Computed values

Ca3Mg3N4 (space group C2); LDA (remark: doubtful: it includes the strain energy of another functional's geometry); formation energy from the elements: -0.98 eV per atom
Mg3ZnS2Te2 (space group R3m); N12 (remark: doubtful: it includes the strain energy of another functional's geometry); formation energy from the elements: -0.81 eV per atom
NaIn3P2Te2 (space group P-4m2); PET-OMAD-S (machine-learned potential); formation energy from the elements: -0.34 eV per atom
Mg2Sc3Ag (space group P4/mmm); r²SCAN; formation energy from the elements: -0.13 eV per atom